First-principles data

## Hf2NiZnN (P4/nmm)
PBEsol results
V/N: 14 Å^3/atom

## tetragonal Ag₃Ga₂AlSe₆ (No. 82)
HSE12s results
calculated maximum gap around the Fermi energy: 1.858 eV
calculated occupied-unoccupied gap: 1.858 eV

## Ta2WCu, (110) film, about 9 Å thick
HSE06 results
electron work function: 4.9 eV

## MgCdTe2 (R3m), Ga substituting for Mg (site 1 of 2), 1 in 8
TM results
remark: doubtful: the moment doesn't fit the electron count, so bands are partly filled on this k-mesh
calculated maximum gap around the Fermi energy: 0.668 eV
calculated occupied-unoccupied gap: 0.000 eV

## (101̄0)-oriented trigonal Sc₂Ir₃Zn surface (No. 164), film 11.5 angstroms in thickness
PBEsol results
electron work function: 3.9 eV

## orthorhombic In₄AlGaP₂Bi₄ (No. 21)
PBEsol+D3 results
remark: doubtful: it includes the strain energy of another functional's geometry
mixing enthalpy with respect to I4̄m2 In₂GaPBi₂ and I4̄m2 In₂AlPBi₂: 0.828 meV/atom

## orthorhombic TiTaMo₃ (No. 42)
r2SCAN results
V/N: 16 Å^3/atom

## (110)-oriented cubic LiTaCoGa surface (No. 216), film 10.3 angstroms in thickness
mBEEF results
calculated energy band gap: 0.0 eV

## Sc3In2Te6 (C2/m), (110) surface, 11.9 Å film
r2SCAN results
γ_surf: 0.4 J/m^2

## V4SiSe8 (F-43m), (001) surface, 5.0 Å film
r2SCAN results
remark: doubtful
ionization potential: 5.1 eV

## Pd6CuAl2 (Fmmm), (100) surface, 8.0 Å film
r²SCAN+D3(BJ)-ATM results
electronic density of states near the Fermi level (within about 0.2 eV): 0.311 states/eV per atom

## (100)-oriented tetragonal YCuSb₂ surface (No. 129), film 10.6 angstroms in thickness
rev-vdW-DF2 results
electronic density of states near the Fermi level (within about 0.2 eV): 0.363 states/eV per atom

## monoclinic Pt₄NiCuAl₉ (No. 8), neutral Vac_Pt (site 1 of 4), 45-site supercell, all Δμ = 0 relative to the elemental phases
PET-OMat-S (machine-learned potential) results
formation enthalpy: 2.4 eV

## rhombohedral InGa₆As₇ (No. 146)
r2SCAN results
a: 10.72 Å
c lattice constant: 9.931 Å

## (110)-oriented tetragonal MoGaO₄ surface (No. 109), film 6.9 angstroms in thickness
optB88-vdW results
total magnetic moment per atom: 0.1 μB/atom

## hexagonal Sr₂NiCuAs₂ (No. 187)
r²SCAN+SOC results
remark: doubtful
electronic density of states near the Fermi level (within about 0.4 eV): 0.374 states/eV per atom